DFT results

AuIn4 [Ccce] | r²SCAN | volume: 24.9 Å³/atom
CuAu-ordered Ga0.5Al0.5N, biaxially strained by +1% in the (001) plane | MACE-MPA-0+D3(BJ) (machine-learned potential) (remark: without LO-TO splitting) | highest zone-center phonon frequency: 698 cm-1
RbBr2Cl [P4/mmm] | GGA-PBEsol | density: 2.796 g/cm³ | mean distance to the nearest neighbour: 2.704 Å | lattice constant a: 4.556 Å | lattice constant c: 8.032 Å | mean distance from the Rb site to its 4 nearest neighbours: 3.222 Å
rhombohedral FePd [R-3m] | LDA (VWN) | density of states within about 0.2 eV of the Fermi level: 0.935 states/eV per atom | mean Fermi velocity: 3.637 10⁵ m/s | spin polarisation near the Fermi level: -68.94 % | largest spin moment on one atom: 2.918 μB; vs experiment: FePd (CuAu (L1_0) type, ordered, P4/mmm): ordered moment 2.9 μB (for Fe, extrapolated to 0 K, neutron diffraction and magnetization)
monoclinic Y3Sc2InN6 [Cm], +2% biaxial strain parallel to (001), zero out-of-plane strain | SevenNet-l3i5 (machine-learned potential) | energy relative to the unstrained cell: 12.89 meV/atom | mean in-plane stress, positive in tension: 7.319 GPa
monoclinic ordered In0.75Al0.25As [Cm], biaxially strained by -1% in the (001) plane | GGA-PBEsol | energy relative to the unstrained cell: 1.865 meV/atom | mean in-plane stress, positive in tension: -1.012 GPa
3R-MoSe2 [R3m], +2% biaxial strain in the (0001) plane | LDA | energy relative to the unstrained cell: 10.19 meV/atom | mean in-plane stress, positive in tension: 4.322 GPa
ScInSe3, sheet | GGA-PBE | lowest optical phonon at the zone centre (negative if imaginary): 23.66 cm⁻¹
trigonal Ga2NP [P3m1], -3% biaxial strain parallel to (0001), zero out-of-plane strain | GGA-PBE | density of states within about 0.2 eV of the Fermi level: 0.089 states/eV per atom | energy relative to the unstrained cell: 23.23 meV/atom | mean in-plane stress, positive in tension: -8.117 GPa
ZrSe2, sheet, +2.4% uniaxial strain along a shortest lattice vector, other dimensions held | PBE0@PBE | ionization energy: 6.33 eV
EuIn2Si2 [P4mm], -1.2% uniaxial strain along [001] | GGA-PBEsol | theoretical band gap: 0.00 eV
tetragonal ordered TlCl0.5Br0.5 [P4/mmm] | GGA-PBEsol | elastic constant C13: 8.33 GPa | elastic constant C33: 50.08 GPa | elastic constant C44: 3.07 GPa